Calculated properties

MACE-MPA-0 (machine-learned potential) gives orthorhombic VSi in Amm2 (under uniaxial strain of +1% in the [001] direction, other dimensions fixed) (remark: doubtful: it relaxed to a cell whose proportions differ from the given one's by over 8%) a strain energy of 0.757 meV/atom and an applied uniaxial stress (σ > 0 for tension) of 1.828 GPa.

PET-OMat-S (machine-learned potential) gives rhombohedral CoMn in R$\bar{3}$m (applied [11$\bar{2}$0]–[0001] shear of +1.2%) a strain energy of 0.607 meV/atom and a τ$_{shear}$ of 1.522 GPa.

SevenNet-0 (machine-learned potential) predicts that BaGdSi4 in Immm (+1% biaxial strain in the (010) plane) has a strain energy of 1.076 meV/atom and an average in-plane stress (tensile positive) of 0.750 GPa.

DFT-PBEsol gives monoclinic TaNbP$_{2}$ in Cm (+1.6% biaxial (010) strain at constant perpendicular cell length) a strain energy of 10.98 meV/atom and an average in-plane stress (tensile positive) of 6.989 GPa.

SevenNet-l3i5 (machine-learned potential) predicts that tetragonal Ti$_{2}$Ga$_{2}$SnGe in P4mm (-1% [110] uniaxial strain) has a strain energy of 0.497 meV/atom and an applied uniaxial stress (σ > 0 for tension) of -0.915 GPa.

MACE-MPA-0+D3(BJ) (machine-learned potential) predicts that trigonal Ga$_{2}$NAs in P3m1 (+2.4% biaxial (0001) strain at constant perpendicular cell length) has a strain energy of 10.07 meV/atom and an average in-plane stress (tensile positive) of 3.908 GPa.

PBE+D3(BJ) predicts that trigonal Ga$_{8}$Se$_{5}$S$_{3}$ in P3m1 ((0001) plane strained biaxially by -0.5%) has a strain energy of 0.439 meV/atom and an average in-plane stress (tensile positive) of -0.606 GPa.

PET-OMAD-S (machine-learned potential) gives hexagonal KHgSb in P6$_{3}$/mmc (-1.5% [1$\bar{1}$00] uniaxial strain) a strain energy of 1.641 meV/atom and an applied uniaxial stress (σ > 0 for tension) of -1.024 GPa.

PET-OMAD-S (machine-learned potential) gives monoclinic Li$_{2}$Ba$_{2}$Cd$_{3}$Sn$_{3}$ in Cm (-2.25% biaxial (100) strain at constant perpendicular cell length) a strain energy of 6.439 meV/atom and an average in-plane stress (tensile positive) of -1.846 GPa.

PBE+D3(BJ) gives hexagonal SnSSe in P6$_{3}$mc ((0001) plane strained biaxially by +0.8%) a strain energy of 1.190 meV/atom and an average in-plane stress (tensile positive) of 1.012 GPa.

r²SCAN+D3(BJ) gives orthorhombic SbSeI in Pnma (+0.5% [100] uniaxial strain) (remark: doubtful: it includes the strain energy of another functional's geometry) a strain energy of -0.591 meV/atom.

DFT-PBEsol predicts that tetragonal MgGa$_{2}$GeN$_{4}$ in I$\bar{4}$ ((001) plane strained biaxially by -0.75%) has a strain energy of 0.942 meV/atom and an average in-plane stress (tensile positive) of -1.796 GPa.

EAM (force field) predicts that L12 PdPt$_{3}$ (applied [110]–[001] shear of +3.6%) has a strain energy of 4.931 meV/atom and a τ$_{shear}$ of 2.908 GPa.

GFN1-xTB (tight binding) predicts that orthorhombic Si$_{4}$GeSn$_{3}$ in Cmm2 (+1.6% biaxial (001) strain at constant perpendicular cell length) has a strain energy of 6.262 meV/atom and an average in-plane stress (tensile positive) of 2.397 GPa.

CHGNet 0.3.0 (machine-learned potential) gives rhombohedral K$_{4}$ZnP$_{2}$ in R$\bar{3}$m (+1% biaxial (0001) strain at constant perpendicular cell length) a strain energy of 0.643 meV/atom and an average in-plane stress (tensile positive) of 0.305 GPa.

Tersoff (force field) gives hexagonal SiGe in P$\bar{6}$m2 (+2% [11$\bar{2}$0] uniaxial strain) a strain energy of 3.840 meV/atom and an applied uniaxial stress (σ > 0 for tension) of 2.899 GPa.

MEAM (force field) gives orthorhombic Mn$_{2}$Co$_{3}$Ni$_{3}$ in Pmm2 (applied [100]–[001] shear of +6.75%) a strain energy of 14.14 meV/atom and a τ$_{shear}$ of 5.981 GPa.

PET-OMAD-S (machine-learned potential) gives Sc2InAl3N6 in Amm2 (-1% biaxial strain in the (001) plane) a strain energy of 2.381 meV/atom and an average in-plane stress (tensile positive) of -3.754 GPa.

DFT-r2SCAN predicts that monoclinic In$_{5}$P$_{3}$As$_{2}$ in Cm (-1.5% [001] uniaxial strain) has a strain energy of 1.987 meV/atom and an applied uniaxial stress (σ > 0 for tension) of -1.576 GPa.

DFT (LDA) gives monoclinic FeCo$_{2}$NiB$_{4}$ in Pm ((010) plane strained biaxially by -2%) a strain energy of 10.54 meV/atom and an average in-plane stress (tensile positive) of -11.38 GPa.

MACE-MPA-0 (machine-learned potential) predicts that orthorhombic Pb$_{2}$BiTaO$_{6}$ in Amm2 ((001) plane strained biaxially by +1%) has a strain energy of 1.145 meV/atom and an average in-plane stress (tensile positive) of 1.023 GPa.

revPBE+D3(BJ) predicts that hexagonal LaCl$_{3}$ in P6$_{3}$/m (+3.6% biaxial (0001) strain at constant perpendicular cell length) has a strain energy of 13.45 meV/atom and an average in-plane stress (tensile positive) of 2.094 GPa.

rigid-ion Morse (force field) predicts that rhombohedral Mg$_{2}$TiSnO$_{6}$ in R3 ((10$\bar{1}$0) plane strained biaxially by -3.6%) has a strain energy of 27.10 meV/atom and an average in-plane stress (tensile positive) of -11.40 GPa.

rigid-ion Morse (force field) predicts that tetragonal GeSiO$_{4}$ in I4$_{1}$md (-0.5% [110] uniaxial strain) has a strain energy of 0.243 meV/atom and an applied uniaxial stress (σ > 0 for tension) of -1.747 GPa.

GFN1-xTB (tight binding) gives trigonal In$_{2}$Ga$_{5}$AlN$_{8}$ in P3m1 ((0001) plane strained biaxially by +1.6%) a strain energy of 3.917 meV/atom and an average in-plane stress (tensile positive) of 2.753 GPa.

DFT-PBEsol predicts that tetragonal PbZnSnSe$_{4}$ in I$\bar{4}$ (under uniaxial strain of +2% in the [001] direction, other dimensions fixed) has a strain energy of 1.001 meV/atom and an applied uniaxial stress (σ > 0 for tension) of 0.604 GPa.

DFT-PBEsol gives tetragonal ZnGeSi₂N₄ in I-4 (uniaxial strain ∥ [001]: -2%) a strain energy of 1.373 meV/atom and an applied uniaxial stress (σ > 0 for tension) of -1.768 GPa.

PBE+rVV10L gives trigonal Ge$_{3}$Si$_{5}$ in P3m1 (-3% biaxial (0001) strain at constant perpendicular cell length) a strain energy of 27.43 meV/atom and an average in-plane stress (tensile positive) of -7.178 GPa.

DFT-PBEsol gives tetragonal ZrO$_{2}$ in P4$_{2}$/nmc ((110) plane strained biaxially by +1%) a strain energy of 2.455 meV/atom and an average in-plane stress (tensile positive) of 3.895 GPa.

DFT-PBEsol predicts that orthorhombic SiO$_{2}$ in C222$_{1}$ (under uniaxial strain of +3% in the [001] direction, other dimensions fixed) has a strain energy of 2.142 meV/atom and an applied uniaxial stress (σ > 0 for tension) of 1.611 GPa.

PET-OMat-S (machine-learned potential) predicts that a two-dimensional crystal of Sb$_{2}$SeTe$_{2}$ (biaxial in-plane strain ε = +1.5%) has a strain energy of 3.065 meV/atom and an average in-plane stress (tensile positive) of 1.006 N/m.

SevenNet-l3i5 (machine-learned potential) predicts that trigonal In$_{2}$GaSb$_{3}$ in P3m1 (-2% [0001] uniaxial strain) has a strain energy of 1.813 meV/atom and an applied uniaxial stress (σ > 0 for tension) of -0.827 GPa.